Calculations on the (010) surface of SrCaH4 (space group Pmc21) (6.9 Å film) with LDA yield an electron affinity of 1.51 eV.

Calculations on Cu substituting for Zn in a sheet of MgZnCl4 (25% Cu) with PBE yield an electron affinity of 6.65 eV.

Calculations on a (11-20)-oriented rhombohedral ZnSiN2 surface (space group R3m, #160) (thickness t = 9.3 Å) with r2SCAN yield an electron affinity of 4.12 eV.

With PBEsol+D3(BJ), we obtain for an ultrathin sheet of BiSbTe3 an electron affinity of 4.33 eV.

Calculations on a sheet of CdCl2 (space group R-3m) (3 layers) with LDA yield an electron affinity of 4.67 eV.

With LDA, we obtain for a (1 1 1)-oriented antifluorite Mg2Sn surface (thickness t = 7.9 Å) an electron affinity of 3.34 eV.

Calculations on a (11-20)-oriented rhombohedral BaYbPBr surface (space group R3m, #160) (thickness t = 8.9 Å) with HSEsol (remark: 4f levels left out) yield an electron affinity of 2.03 eV.

Calculations on an ultrathin sheet of monoclinic ordered W0.5Mo0.5Se2 (space group C2/m, #12) (1 ML) with HSE06@PBE yield an electron affinity of 3.28 eV.

With PBE, we obtain for a (0 0 1)-oriented monoclinic ZrS2 surface (space group P21/c, #14) (thickness t = 15.6 Å) an electron affinity of 4.46 eV.

With PBEsol, we obtain for a (11-20)-oriented trigonal GaAlNP surface (space group P3m1, #156) (thickness t = 6.9 Å) an electron affinity of 3.76 eV.

Calculations on a (1 0 0)-oriented orthorhombic ordered InP0.5As0.5 surface (space group Pmn21, #31) (thickness t = 8.6 Å) with WC yield an electron affinity of 4.11 eV.

With PBE+D3, we obtain for a (11-20)-oriented trigonal InBPSb surface (space group P3m1, #156) (thickness t = 3.9 Å) an electron affinity of 4.04 eV.

Calculations on an ultrathin sheet of monoclinic Bi3SbSeTe5 (space group Cm, #8) (1 ML) with HSE06 (remark: doubtful) yield an electron affinity of 4.21 eV.

Calculations on the (0001) face of low quartz (SiO2) (thickness t = 5.5 Å) with PBE yield an electron affinity of 4.82 eV. Experimentally, SiO2 (phase not stated) has an electron affinity of 0.9 eV.

With PBE, we obtain for the (110) surface of Ba2Te3 (space group I41md) (7.0 Å film) an electron affinity of 3.43 eV.

With HSE06@PBE, we obtain for a (1 1 0)-oriented zinc-blende AlAs surface (space group F-43m, #216) (thickness t = 6.1 Å) an electron affinity of 4.82 eV. When AlAs (F-43m) is measured, the electron affinity is 3.5 eV (300 K).